Simulation summary

zinc-blende SiC, substitutional tin on the carbon site, charge state +3, 3 unpaired electrons, free-carrier scattering neglected, defect concentration 1 × 10²⁰ cm⁻³ by PBEsol (partly with r2SCAN force constants) + T-matrix and Boltzmann transport (remark: the same calculation in r2SCAN missed its lab check on dopants that give free carriers; leaves out scattering by the defect's spin or reorientation; from a small supercell, whose images affect the defect strongly) => mean rate of pure mass-difference scattering of phonons by defects at 2 THz 1.5 ns⁻¹, mean rate of pure mass-difference scattering of phonons by defects at 3 THz 13 ns⁻¹, mean rate of pure mass-difference scattering of phonons by defects at 4 THz 120 ns⁻¹, mean rate of pure mass-difference scattering of phonons by defects at 6 THz 220 ns⁻¹, mean rate of pure mass-difference scattering of phonons by defects at 8 THz 75 ns⁻¹, mean rate of pure mass-difference scattering of phonons by defects at 12 THz 86 ns⁻¹
2H-AlN, substitutional chromium on the aluminum site, defect conc. 1E20/cm³, zero charge, 3 unpaired e⁻ by PBEsol (partly with r2SCAN force constants) + T-matrix and Boltzmann transport (remark: the same calculation in r2SCAN missed its lab check; leaves out scattering by the defect's spin or reorientation; from a small supercell, whose images affect the defect strongly; the force constants are rough; sensitive to a small gap between the defect's levels) => mean rate of pure mass-difference scattering of phonons by defects at 2 THz 0.13 ns⁻¹, mean rate of pure mass-difference scattering of phonons by defects at 3 THz 0.77 ns⁻¹, mean rate of pure mass-difference scattering of phonons by defects at 4 THz 3.3 ns⁻¹, mean rate of pure mass-difference scattering of phonons by defects at 6 THz 48 ns⁻¹, mean rate of pure mass-difference scattering of phonons by defects at 8 THz 42 ns⁻¹, mean rate of pure mass-difference scattering of phonons by defects at 12 THz 33 ns⁻¹
GaInZnO4 (R3m), substitutional vanadium on the indium site, ordered approximant, q = +1 defect with 1 unpaired e⁻, 1E20 defects/cc, free-carrier scattering not included by PBEsol (partly with r2SCAN force constants) + T-matrix and Boltzmann transport (remark: the same calculation in r2SCAN missed its lab check on dopants that give free carriers; leaves out scattering by the defect's spin or reorientation; the change in the bonds probably reaches beyond the atoms calculated; the real, disordered material conducts heat much less well; sensitive to a small gap between the defect's levels) => mean rate of pure mass-difference scattering of phonons by defects at 0.5 THz 0.0053 ns⁻¹, mean rate of pure mass-difference scattering of phonons by defects at 1 THz 0.081 ns⁻¹, mean rate of pure mass-difference scattering of phonons by defects at 1.5 THz 0.41 ns⁻¹, mean rate of pure mass-difference scattering of phonons by defects at 2 THz 0.92 ns⁻¹, mean rate of pure mass-difference scattering of phonons by defects at 3 THz 10 ns⁻¹, mean rate of pure mass-difference scattering of phonons by defects at 4 THz 18 ns⁻¹